Within transition-state theory on rev-vdW-DF2//r2SCAN+rVV10, the reaction O-H* + Ru(C6H6)(chd) → O-Ru(C6H6)(chd·H)* (Ru(C6H6)(chd) = (benzene)(1,3-cyclohexadiene)ruthenium) at a full inhibitor layer of (dimethylamino)trimethylsilane (bound by SiMe3(NMe2) + H* → SiC3H9* + C2H7N; 2.8 per nm²) on amorphous SiO2 surface bearing 4.1 OH groups per nm² (lateral cell area 1.45 nm², under 10 Pa of gas) (remark: not checked against measurements; a spectator ligand has slipped on or left its metal; one patch of a glass that a learned potential made; the slab has a lower form; with estimated vibrations) is found to have an Arrhenius activation energy of the surface reaction starting from the adsorbed state at 250 °C of 3.50 eV, a log10 of the first-order rate constant for reaction of the adsorbed species, in s⁻¹, at 250 °C of -21.3, a base-10 logarithm of the reverse rate coefficient in s⁻¹ at 250 °C of 10.5 and a log10 of the gross forward rate per site in s⁻¹ at 250 °C, not corrected for the reverse reaction of -30.8. The reaction N-H* + HfCl4 → N-HfCl3* + HCl at a full inhibitor layer of acetylacetone (enol) (bound by Hacac + NH2* → C5H7O2* + NH3; 3.4 per nm²) on non-crystalline Si3N4 with 4.3 surface NH2 and 4.3 surface NH per square nanometer (lateral cell area 1.16 nm², under 10 Pa of gas) was studied in transition-state theory on rev-vdW-DF2//r2SCAN+rVV10 (remark: not checked against measurements; an unconfirmed saddle; its edge-sharing tetrahedra may be unusually reactive; one patch of a glass that a learned potential made; the slab has a lower form; with estimated vibrations), where its Arrhenius activation energy of the surface reaction starting from the adsorbed state at 250 °C equals 3.10 eV, its log10 of the first-order rate constant for reaction of the adsorbed species, in s⁻¹, at 250 °C equals -16.8 and its base-10 logarithm of the reactive sticking coefficient, 250 °C equals -23.1.